amorphous InGaZnO4, Zn atom (bonded to 5 O; 3.73 Å from the defect) at an O vacancy holding two H (charge +2; as one H on metal and a hydroxyl; the missing O was bonded to 2 Ga and 1 Zn; nearest metals Ga at 1.8 Å, Ga at 1.9 Å, Zn at 2.5 Å, Zn at 3.9 Å and Ga at 3.9 Å) by HSE06 on r2SCAN geometries (remark: such values missed their lab check; a learned potential made the glass; the sign means little, as η is near 1) -> quadrupole coupling C_Q of ⁶⁷Zn -29.4 MHz